Calculated properties

| Compound | System | Theory | Remark | Log10 of the desorption rate constant in s⁻¹ (200 °C) | Log10 of the desorption rate constant in s⁻¹ (300 °C) | Log10 of the desorption rate constant in s⁻¹ (400 °C) |
|---|---|---|---|---|---|---|
| Al(CH3CH(CH2)CH3)2(CH2CHCH2) adsorbed on Al-terminated Ni2Al3(10-11) | - | detailed balance with unit sticking on r2SCAN+rVV10//rev-vdW-DF2 | the same calculation in rev-vdW-DF2 missed its lab check on binding energies; some starts fell apart, so it may be short-lived | -7.5 | -2.8 | 0.5 |
| Al(N(CH$_3$)$_2$)2(acac)* on Al–Ru-terminated RuAl(110) | acac: acetylacetonate | detailed balance with unit sticking on optB88-vdW//rev-vdW-DF2 | the same calculation in rev-vdW-DF2 missed its lab check on binding energies | -7.8 | -2.5 | 1.2 |